First-principles data

We ran LDA on La₂InGe₂ [P4/mbm] and found that its electronic DOS in a window of about ±0.4 eV centered on the Fermi energy is 0.448 states/eV per atom.

We ran r2SCAN+D3(BJ)-ATM on I substituting for S (site 1 of 2) in 4Hb-TaS2 [P63/mmc] (1 in 24) and found that its electronic DOS in a window of about ±0.4 eV centered on the Fermi energy is 0.532 states/eV per atom.

We ran PBEsol on a neutral Ni-on-Pt antisite in FePtPd3Ni3 [P-4m2] (32-atom cell) and found that its electronic DOS in a window of about ±0.4 eV centered on the Fermi energy is 1.232 states/eV per atom, its spin polarisation near the Fermi level is -51.37 %, its total spin moment per cell is 25.89 μB and its maximum atom-resolved spin moment is 3.175 μB.

We ran r2SCAN on In_Ge (next to 1 Ga and 2 Ge) in Ca₃Ga₂Ge₄ [C2/m] (1 in every 12 substituted) and found that its electronic DOS in a window of about ±0.4 eV centered on the Fermi energy is 0.194 states/eV per atom.

When Lu_Sc in LaScTiIr₂ [I4̄m2] (1 in every 5 substituted) is calculated with mTASK, the electronic DOS in a window of about ±0.4 eV centered on the Fermi energy is 0.790 states/eV per atom.

We ran BEEF-vdW on Al substituting for Ga in ZrNbGa [I4/mmm] (1 in 10) and found that its electronic DOS in a window of about ±0.4 eV centered on the Fermi energy is 0.803 states/eV per atom.

When YPd₅Ga [P4/mmm] is calculated with vdW-DF-cx, the electronic DOS in a window of about ±0.4 eV centered on the Fermi energy is 0.390 states/eV per atom.

We ran r2SCAN on V_Ta⁰ (site 1 of 2) in Ta₄Nb₂C₃ [P31m] (27 atoms per supercell) and found that its electronic DOS in a window of about ±0.4 eV centered on the Fermi energy is 0.437 states/eV per atom.

We ran HSE06 on Cd_Al in L10 TiAl (1 in every 16 substituted) and found that its electronic DOS in a window of about ±0.4 eV centered on the Fermi energy is 0.602 states/eV per atom.

We ran PBEsol on Ba₂Ag₄SbAs₃ [P4̄m2] and found that its electronic DOS in a window of about ±0.4 eV centered on the Fermi energy is 0.300 states/eV per atom.

We ran r2SCAN+D3(BJ) on Ag_Cu⁰ (4-fold site) in Sr₂AgCu₃As₄ [P4̄m2] (30 atoms per supercell) and found that its electronic DOS in a window of about ±0.4 eV centered on the Fermi energy is 0.322 states/eV per atom.

We ran HSE06 on Pd substituting for Ag in La3Rh2Ag2Ge4 [Immm] (1 in 6) and found that its electronic DOS in a window of about ±0.4 eV centered on the Fermi energy is 0.441 states/eV per atom.

When Ni_Co (next to 11 Co and 1 Cr) in CrCo₈ [I4/mmm] (1 in every 24 substituted) is calculated with r2SCAN (remark: doubtful: the cells may be in different spin or electronic states, so their differences needn't come from the stated change), the electronic DOS in a window of about ±0.4 eV centered on the Fermi energy is 0.955 states/eV per atom, the spin polarisation near the Fermi level is -53.84 %, the total spin moment per cell is 37.18 μB and the maximum atom-resolved spin moment is 2.972 μB.

When TiSnPt2Se8 [P-1] is calculated with rVV10, the electronic DOS in a window of about ±0.4 eV centered on the Fermi energy is 0.325 states/eV per atom.

When Zn substituting for Sn in CoPt9Sn2 [P4/mmm] (1 in 4) is calculated with PBEsol (remark: not the ground state), the electronic DOS in a window of about ±0.4 eV centered on the Fermi energy is 0.861 states/eV per atom, the spin polarisation near the Fermi level is -23.94 %, the total spin moment per cell is 7.271 μB and the maximum atom-resolved spin moment is 2.211 μB.

We ran r2SCAN+SOC on a neutral Pt-on-Cu antisite in Pt2CuAl [I4/mmm] (32-atom cell) and found that its electronic DOS in a window of about ±0.4 eV centered on the Fermi energy is 0.276 states/eV per atom.

We ran PBEsol on TiTaCN [R3m] and found that its electronic DOS in a window of about ±0.4 eV centered on the Fermi energy is 0.328 states/eV per atom.

We ran PBEsol on Ti₃Si [Pm3̄n] and found that its electronic DOS in a window of about ±0.4 eV centered on the Fermi energy is 1.405 states/eV per atom.

We ran LDA on Re substituting for Ta in Ta2GaC MAX phase [P63/mmc] (1 in 16) and found that its electronic DOS in a window of about ±0.4 eV centered on the Fermi energy is 0.382 states/eV per atom.

When HfZrTiNi4As2P2 [Pm] is calculated with LDA (remark: doubtful: the average over energy may be far from the value at the Fermi level itself, and can even change the other way), the electronic DOS in a window of about ±0.4 eV centered on the Fermi energy is 0.396 states/eV per atom.

We ran HSE06 on BaMg₂Ag₄ [I4/mmm] and found that its electronic DOS in a window of about ±0.4 eV centered on the Fermi energy is 0.338 states/eV per atom.

We ran HISS on V_Al⁰ (next to 9 Al and 2 Ni) in RuNiAl₁₂ [Amm2] (28 atoms per supercell) and found that its electronic DOS in a window of about ±0.4 eV centered on the Fermi energy is 0.256 states/eV per atom.

We ran vdW-DF-cx on Ti3NiS6 [R-3] and found that its electronic DOS in a window of about ±0.4 eV centered on the Fermi energy is 0.460 states/eV per atom.

We ran PBEsol on Ni_Cu⁰ in Ru₂NiCuAl₂ [P4mm] (24 atoms per supercell) and found that its electronic DOS in a window of about ±0.4 eV centered on the Fermi energy is 0.943 states/eV per atom.

When SnHgMg₂S₃Te [Imm2] is calculated with PBEsol, the electronic DOS in a window of about ±0.4 eV centered on the Fermi energy is 0.145 states/eV per atom.

When La_Sr in SrMg₂Pd [Cmcm] (1 in every 8 substituted) is calculated with PBEsol, the electronic DOS in a window of about ±0.4 eV centered on the Fermi energy is 0.561 states/eV per atom.

When Cu_Cr in Ta₂CrC₃ [P3̄m1] (1 in every 8 substituted) is calculated with HSE06, the electronic DOS in a window of about ±0.4 eV centered on the Fermi energy is 0.182 states/eV per atom, the spin polarisation near the Fermi level is -1.79 %, the total spin moment per cell is 16.91 μB and the maximum atom-resolved spin moment is 2.528 μB.

We ran r2SCAN on Cᵢ⁰ in YScCTe [P6₃mc] (32 atoms per supercell) and found that its electronic DOS in a window of about ±0.4 eV centered on the Fermi energy is 0.231 states/eV per atom.

We ran PBEsol on Cd_Pd in TiPd₂ [I4/mmm] (1 in every 18 substituted) and found that its electronic DOS in a window of about ±0.4 eV centered on the Fermi energy is 0.613 states/eV per atom.

We ran r2SCAN on B_C (next to 5 Hf and 1 Mo) in Hf₃MoC₄ [P1̄] (1 in every 16 substituted) and found that its electronic DOS in a window of about ±0.4 eV centered on the Fermi energy is 0.300 states/eV per atom.

When PdPt₃P₂Te₆ [C2/m] is calculated with optB88-vdW, the electronic DOS in a window of about ±0.4 eV centered on the Fermi energy is 0.359 states/eV per atom.

We ran HSE06 on Pd_Ni (site 2 of 2) in MgNi₂SbO₆ [R3] (1 in every 8 substituted) and found that its electronic DOS in a window of about ±0.4 eV centered on the Fermi energy is 0.111 states/eV per atom, its spin polarisation near the Fermi level is 100 %, its total spin moment per cell is 12 μB and its maximum atom-resolved spin moment is 1.620 μB.